DFT results

Compound & Symmetry & Method & Remark & ΔH$_{mix}$ relative to PbSnTe$_{2}$ (P4/mmm) and PbSnSe$_{2}$ (P4/mmm) [meV atom⁻¹] \\
\hline
ordered PbSnTe$_{1.5}$Se$_{0.5}$ & No. 139 & rev-vdW-DF2 & doubtful: it includes the strain energy of another functional's geometry & 21.74 \\
PbSnTeSe & No. 123 & SCAN & doubtful: it includes the strain energy of another functional's geometry & 46.89 \\